Simulation summary

Formula; Space group; Method; Computed direct band gap [eV]
GeSi4C5; P3m1; HSE06; 4.012
magnesium indium oxide; Cmce; vdW-DF3-opt2; 0.767